Simulation summary

GGA-PBEsol gives monoclinic GaAl<sub>3</sub>GeSb<sub>2</sub>Te [#8] a reciprocal of the direction-averaged inverse hole effective mass of 0.165 m₀, a modulus of rigidity (Hill average) of 29.00 GPa, a Young's modulus (Voigt–Reuss–Hill average) of 73.54 GPa, an ω<sub>max</sub>(Γ) of the simulation cell of 352.2 1/cm, a ΔH<sub>mix</sub> relative to Ga<sub>4</sub>GeSb<sub>2</sub>Te (I-42m) and Al<sub>4</sub>GeSb<sub>2</sub>Te (I-42m) of 1.703 meV per atom and a Voigt-Reuss-Hill Poisson ratio ν<sub>VRH</sub> of 0.268.
r²SCAN gives orthorhombic Al<sub>2</sub>ZnPt<sub>5</sub> [#65] a λ<sub>e</sub>-ph of 0.170 and an electron mean free path at 300 K of 17.19 nm.